Calculations on Cd3ZnS2TeSe (space group Pm) (1 + 1 superlattice) with GGA-PBE yield a mean Se–neighbor distance (4 nearest neighbors) of 2.633 Å and a mean Te–neighbor distance (4 nearest neighbors) of 2.731 Å.